polar orthorhombic (Pca21) ZrO2 with Gd on 6.25% of the cation sites and compensating vacancies on 1.56% of the O sites, stress-free, one quasi-random Zr30Gd2O63 cell, single domain, axis 1 the long one and 3 along the polarization as counted from fluorite; r²SCAN+rVV10; frozen-ion piezoelectric constant e33 0.61 C m⁻²; internal-strain contribution to the piezoelectric constant e33 -1.83 C m⁻²; clamped-ion elastic stiffness constant c33 421 GPa
wurtzite AlN co-doped with 12.5% Mg and 12.5% Zr on the cation sublattice, with the dopants forming complete columns along the c axis, stress-free, Al36Mg6Zr6N48 cell, single domain; r²SCAN+rVV10; frozen-ion piezoelectric constant e33 -0.44 C m⁻²; internal-strain contribution to the piezoelectric constant e33 2.42 C m⁻²; clamped-ion elastic stiffness constant c33 412 GPa
wurtzite Al0.75Sc0.25N with Si on 4.17% of the cation sites and C on 4.17% of the anion sites, stress-free, one quasi-random Al34Sc12Si2C2N46 cell, single domain; r²SCAN+rVV10; frozen-ion piezoelectric constant e33 -0.49 C m⁻²; internal-strain contribution to the piezoelectric constant e33 2.90 C m⁻²; clamped-ion elastic stiffness constant c33 393 GPa
polar orthorhombic (Pca21) Hf0.25Zr0.75O2 with Ce on 6.25% of the cation sites, stress-free, one quasi-random Zr23Hf7Ce2O64 cell, single domain, axis 1 the long one and 3 along the polarization as counted from fluorite; r²SCAN+rVV10; frozen-ion piezoelectric constant e33 0.65 C m⁻²; internal-strain contribution to the piezoelectric constant e33 -2.36 C m⁻²; clamped-ion elastic stiffness constant c33 422 GPa
calcium- and zirconium-codoped wurtzite AlN, with 8.33% and 8.33% of cation sites occupied, respectively, (0001) film at -1% biaxial strain, one quasi-random Al40Ca4Zr4N48 cell, single domain; r²SCAN+rVV10; frozen-ion piezoelectric constant e33 -0.53 C m⁻²; internal-strain contribution to the piezoelectric constant e33 2.04 C m⁻²; clamped-ion elastic stiffness constant c33 432 GPa
polar Pca2₁ Hf0.5Zr0.5O2 containing Mg on 3.12% of cation sites together with compensating O-site vacancies on 1.56% of O sites, (001) film at +3% biaxial strain, one quasi-random Zr16Hf15MgO63 cell, single domain, axis 1 the long one and 3 along the polarization as counted from fluorite; r²SCAN+rVV10; frozen-ion piezoelectric constant e33 0.52 C m⁻²; internal-strain contribution to the piezoelectric constant e33 -2.88 C m⁻²; clamped-ion elastic stiffness constant c33 403 GPa
yttrium-doped wurtzite Al0.67Sc0.33N (12.5% of cation sites), stress-free, one quasi-random Al26Sc16Y6N48 cell, single domain; r²SCAN+rVV10; frozen-ion piezoelectric constant e33 -0.48 C m⁻²; internal-strain contribution to the piezoelectric constant e33 3.30 C m⁻²; clamped-ion elastic stiffness constant c33 337 GPa
Pca2_1 Hf0.5Zr0.5O2:(Al,Ge) with 6.25% Al and 3.12% Ge on the cation sublattice and 1.56% charge-compensating V_O on the O sublattice, stress-free, one quasi-random Zr15Hf14Al2GeO63 cell, single domain, axis 1 the long one and 3 along the polarization as counted from fluorite; r²SCAN+rVV10; frozen-ion piezoelectric constant e33 0.52 C m⁻²; internal-strain contribution to the piezoelectric constant e33 -2.19 C m⁻²; clamped-ion elastic stiffness constant c33 452 GPa
boron-doped wurtzite Ga0.75Sc0.25N (4.17% of cation sites), stress-free, one quasi-random Ga34Sc12B2N48 cell, single domain; r²SCAN+rVV10; frozen-ion piezoelectric constant e33 -0.89 C m⁻²; internal-strain contribution to the piezoelectric constant e33 2.35 C m⁻²; clamped-ion elastic stiffness constant c33 389 GPa
wurtzite AlN with Mg on 8.33% of the cation sites and O on 8.33% of the anion sites, stress-free, one quasi-random Al44Mg4N44O4 cell, single domain; r²SCAN+rVV10; frozen-ion piezoelectric constant e33 -0.39 C m⁻²; internal-strain contribution to the piezoelectric constant e33 1.99 C m⁻²; clamped-ion elastic stiffness constant c33 447 GPa
polar Pca2₁ HfO2 containing Cd on 6.25% of cation sites together with compensating O-site vacancies on 3.12% of O sites, stress-free, one quasi-random Hf30Cd2O62 cell, single domain, axis 1 the long one and 3 along the polarization as counted from fluorite; r²SCAN+rVV10; frozen-ion piezoelectric constant e33 0.55 C m⁻²; internal-strain contribution to the piezoelectric constant e33 -1.68 C m⁻²; clamped-ion elastic stiffness constant c33 430 GPa
polar orthorhombic (Pca21) ZrO2 with Gd on 6.25% of the cation sites and compensating vacancies on 1.56% of the O sites, (111) film at -2% biaxial strain, one quasi-random Zr30Gd2O63 cell, single domain, axis 1 the long one and 3 along the polarization as counted from fluorite; r²SCAN+rVV10 (remark: the polar phase is strongly distorted); frozen-ion piezoelectric constant e33 0.48 C m⁻²; internal-strain contribution to the piezoelectric constant e33 -0.48 C m⁻²; clamped-ion elastic stiffness constant c33 460 GPa